Simulation summary

harmonic transition-state theory on optB88-vdW//rev-vdW-DF2 run on surface reaction CH4(a) → CH3(a) + H(a) on Ir(111) at a pre-existing CH3 coverage of 7.8 nm⁻², surface cell area 1.03 nm² (remark: the same calculation in rev-vdW-DF2 missed its lab check on clean surfaces' barriers; the barrier may be too high, as the path starts above the reactants' lowest state) finished: base-10 logarithm of the forward reaction rate constant in s⁻¹ at 200 °C = -11.0, base-10 logarithm of the forward reaction rate constant in s⁻¹ at 300 °C = -7.5, base-10 logarithm of the forward reaction rate constant in s⁻¹ at 400 °C = -5.0, log10 of the backward rate constant in site⁻¹ s⁻¹ at 300 °C and unit coverages = 7.3, log10 of the reactive sticking probability at 300 °C, assuming no blocking by the layer = -18.8
HSE06 run on β-Ga2O3 in C2/m, Zn on Ga's site, charge 0, spin 1/2, on the Ga site with 4 O at a mean 1.84 Å, about Cs symmetry, nucleus: Ga with 6 O at 1.93 to 2.14 Å, 4.7 Å from the atom with the most spin, mean of 2 alike finished: e²qQ/h for ⁶⁹Ga = 13.0 MHz, asymmetry parameter of the electric-field-gradient (EFG) tensor = 0.11, net unpaired spin inside the atomic Voronoi polyhedron = 0.000 electrons
RPBE//rev-vdW-DF2 run on MoF6* → MoF5* + F* on Si-terminated tetragonal MoSi2(112) with 9.7 F/nm² preadsorbed, surface cell area 1.24 nm² (remark: the surface itself rearranges; the layer rearranges into a higher form than its reference, and a lower one may exist; an adsorbed state may be short-lived; the barrier may be too high, as the path starts above the reactants' lowest state; may include a further rebuilding of the surface; the reactant is unbound in this method, so this means little; the top lies below the separated reactants or products) finished: activation energy from the adsorbed reactant = 0.29 eV
r2SCAN+rVV10 run on pristine RuAl(110), surface Ru atom (bonded to 6 Al and 4 Ru, and to 2 C of the adsorbate; 0.1 Å above the adsorbate-free surface's top heavy atom; one of 2 alike) beside intact adsorbed pyrrole, coverage = 1.00/nm2 finished: minimum bond distance r_min(Ru–Al) = 2.53 Å, length of the longest ruthenium–aluminum bond = 2.69 Å, smallest bond length d(Ru–Ru) = 2.96 Å, longest Ru-Ru bond distance = 3.08 Å, smallest r(Ru–C) to the adsorbed species = 2.17 Å, max. Ru-C bond length (substrate-adsorbate) = 2.21 Å
binary-encounter-Bethe (BEB) theory on Hartree-Fock orbitals with an ωB97M-V threshold run on gaseous CF3OO, name: trifluoromethylperoxyl radical (remark: not checked against measurements) finished: total electron-impact ionization cross section at 15 eV = 0.0714 Å², total electron-impact ionization cross section at 20 eV = 0.429 Å², total electron-impact ionization cross section at 30 eV = 2.17 Å², total electron-impact ionization cross section at 50 eV = 4.56 Å², total electron-impact ionization cross section at 70 eV = 5.71 Å², total electron-impact ionization cross section at 100 eV = 6.36 Å²
RPBE run on B inserted interstitially at a Σ3 symmetric tilt grain boundary in BCC Mo (boundary plane (111), tilt axis [1-10]), uniaxial tensile strain along the GB normal at 0 K with fixed transverse dimensions, one boron atom per 0.17 nm² of GB, bicrystal of 30 sites, 4.5 Å wide at its narrowest, 14 Å between GBs (remark: not checked against measurements) finished: relative change in theoretical tensile strength from the clean GB = -11.7 %
rev-vdW-DF2//r2SCAN+rVV10 run on clean W(110) surface, Si2Cl6 adsorbed on a full inhibitor layer of aniline (bound by aniline → C6H6N* + ½ H2; 2.0 per nm²), less one molecule per cell,, 1.48 nm² supercell (remark: not checked against measurements; a better pose may have been missed) finished: E_ads of the molecule (negative = bound) = -0.67 eV
r2SCAN run on HfO2 in Pca21, interstitial H next to interstitial O, in its lowest form at each charge (remark: not checked against measurements) finished: lowest principal elastic dipole moment at charge +1 and EF = Ev (positive sign: defect expands the lattice) = 4.1 eV, intermediate principal component of the defect elastic dipole in charge state +1, Fermi energy at the valence-band maximum, positive for a defect that expands the host = 10.5 eV, highest principal component of the elastic dipole tensor, P_max (charge state +1, Fermi level at the valence band maximum, positive for expansion of the host) = 20.1 eV
r2SCAN run on asymmetric 52.2° grain boundary (3 -4 0)/(2 -11 10) (Σ75) in fcc Au (remark: not checked against measurements; sensitive to the k-points; may depend on the cell's size) finished: GBE = 0.38 J/m2
CCSD(T)//ωB97X-D3(BJ) run on the gas-phase dissociative ionization e⁻ + BMe(OH2) → BMe + H2O⁺ + 2 e⁻ (remark: not checked against measurements) finished: thermochemical threshold Eth(0 K) = 12.70 eV
PBEsol on r2SCAN geometries run on TaN in P-62m, neutral Ta vacancy, rich limits set by the pure elements or spontaneous vacancies, ignoring other compounds (remark: not checked against measurements) finished: defect formation energy (Ta-rich) = 2.95 eV, defect formation energy (N-rich) = 0.26 eV
r2SCAN+rVV10 run on polar orthorhombic (Pca21) Hf0.5Zr0.5O2 with Sr on 3.12% of the cation sites and compensating vacancies on 1.56% of the O sites, (001) film at -3% biaxial strain, one quasi-random Zr16Hf15SrO63 cell finished: effective coordination number of strontium = 6.2, mean bond distance of Sr to its bonded neighbours = 2.421 Å, effective coordination number of hafnium = 6.7, mean bond distance of Hf to its bonded neighbours = 2.105 Å, effective coordination number of zirconium = 6.6, mean bond distance of Zr to its bonded neighbours = 2.120 Å